We ran PBEsol+D3(BJ) on gallium(II) sulfide (R-3m) and found that its energy of formation is -0.84 eV/atom. When GaS (P63/mmc) is measured, the formation enthalpy is -194.1 kJ/mol (298 K).